First-principles data

SiO₂/4H-SiC(11̄00) stack, C atom (bonded to 1 C at 1.56 Å and 3 Si at 1.90 to 1.95 Å; bonded to the added C; 1.1 Å into the 4H-SiC from the interface) at interstitial C (charge -1; spin moment 1 μB; 0.9 Å into the 4H-SiC from the interface) in a stack | HSE (remark: one small model of the interface; includes a wider rearrangement of the stack; atoms move off their sites) | q_C (IAO, ground state): -0.76 e